DFT results

DFT-PBE gives Hf3 N8 Si3 (R3, rhombohedral) an a-axis length of 9.270 Å and a unit-cell parameter c of 6.731 Å. DFT-PBE gives Ge3 Si5 (P3m1, trigonal) an a-axis length of 3.926 Å and a unit-cell parameter c of 12.97 Å.